First-principles data

monoclinic Ag₃ZnIn (P2₁/m), (010) face
functional: r2SCAN
work function φ: 4.46 eV

orthorhombic Sc₆Ni₂In (Immm), (100) face, NSP calculation
functional: r2SCAN
work function φ: 2.89 eV

orthorhombic NbPd₂ (Immm), (001) face
functional: r2SCAN
work function φ: 4.74 eV

rhombohedral Zr₃N₂ (R-3c), (11-23) face
functional: r2SCAN+rVV10
work function φ: 3.70 eV

trigonal FeCo₃Al₂ (P-3m1), (10-12) face
functional: r2SCAN
work function φ: 4.80 eV

cubic Er₃TlN (Pm-3m), (210) face
functional: r2SCAN
work function φ: 3.42 eV

monoclinic iron germanide, (510) face
functional: r2SCAN
work function φ: 4.42 eV

orthorhombic Sc₃As₂S (Immm), (010) face
functional: r2SCAN
work function φ: 3.36 eV